At the r2SCAN ΔSCF on r2SCAN+rVV10 geometries level, a C atom (in C5HF6O2; bonded to H and 2 C) of reacted hexafluoroacetylacetone (enol) (split into C5HF6O2 (on Y) and H (on O)) on Y₂O₃(111) (bixbyite, clean surface) (adsorption density 0.52 nm⁻²) (remark: not checked against measurements; other products may be lower) shows an initial-state part of the C 1s shift (relative to C bonded to H and 2 C in gaseous Hhfac) of -0.12 eV.

According to r2SCAN ΔSCF on r2SCAN+rVV10 geometries, a C atom (in C8H23OSb2Si2; bonded to 2 H, O and C) of the adsorbed product of the step O-Sb(OEt)2* + Sb(SiMe3)3 → O-Sb(OEt)(Sb(SiMe3)2)* + SiMe3(OEt) (earlier: Sb(OEt)3 binds at O-H and loses OEt as EtOH) on α-cristobalite SiO₂(101) surface with 4.9 single silanol groups per nm² (adsorption density 0.61 nm⁻²) (remark: not checked against measurements; the product may have lower forms) has an initial-state part of the C 1s shift (relative to C bonded to 2 H, O and C in gaseous Sb(OEt)3) of 0.78 eV.

According to r2SCAN ΔSCF on r2SCAN+rVV10 geometries, a C atom (bonded to H, C and N; one of 2 alike) of intact adsorbed pyridine on bare Si(111), with adatoms and rest atoms (2×2) (coverage 0.65 per nm²) (remark: not checked against measurements; the real surface's full reconstruction is left out) has an initial-state part of the C 1s shift (relative to C bonded to H, N and C in gaseous pyridine) of 0.54 eV.

At the PBEsol ΔSCF on HSE06 geometries level, a C atom (bonded to 3 Si at 1.77 to 1.78 Å; 2.1 Å from the defect's centre; 5.7 Å into the 4H-SiC from the interface at the C face (000-1) of 4H-SiC) (the higher in binding energy of 2 such) at a Si vacancy (charge -3; spin moment 1 μB; 6.4 Å into the 4H-SiC from the interface at the C face (000-1) of 4H-SiC) in a stack of SiO₂/4H-SiC (polar faces) (remark: atoms' shifts narrowly missed their lab check; one small model of the interface) shows a contribution of initial-state effects to the carbon 1s XPS shift compared with the same atom without the defect of -2.43 eV and a final-state component of the C 1s CLS vs. the same atom in the defect-free cell of -0.40 eV.

According to r2SCAN ΔSCF on r2SCAN+rVV10 geometries, a C atom (bonded to 3 H and C) of intact adsorbed BuSH on bare NiSi(010), in the setting Pnma, whose b is the shortest axis (coverage 0.89 per nm²) (remark: not checked against measurements; the thin slab distorts; the surface is metastable, as it has a lower form; at best metastable, as a reacted form is lower) has an initial-state part of the C 1s shift (relative to C bonded to 3 H and C in gaseous BuSH, after adding the adsorbate-free surface's work function) of 0.66 eV.

According to r2SCAN ΔSCF on r2SCAN+rVV10 geometries, a C atom (bonded to H and 2 C; one of 3 alike) of intact adsorbed pyridine on bare NiAl(110) (coverage 1.08 per nm²) (remark: not checked against measurements) has an initial-state part of the C 1s shift (relative to C bonded to H and 2 C in gaseous pyridine, a mean over 3 such atoms, after adding the adsorbate-free surface's work function) of 1.74 eV.

At the r2SCAN ΔSCF on r2SCAN+rVV10 geometries level, a C atom (bonded to O and 2 C) of intact adsorbed hexafluoroacetylacetone (enol) on unfunctionalized (0001) face of hexagonal La₂O₃ (adsorption density 0.83 nm⁻²) (remark: not checked against measurements) shows an initial-state part of the C 1s shift (relative to C bonded to O and 2 C in gaseous Hhfac, 1.31, 1.36 and 1.52 Å from its heavy neighbours) of -1.58 eV.

At the r2SCAN ΔSCF on r2SCAN+rVV10 geometries level, a C atom (bonded to H and 2 C) of intact adsorbed acetylacetone (enol) on bare In0.5Ga0.5As(110) (coverage 0.69 per nm²) (remark: not checked against measurements; the alloy is an ordered stand-in) shows an initial-state part of the C 1s shift (relative to C bonded to H and 2 C in gaseous Hacac) of 1.50 eV.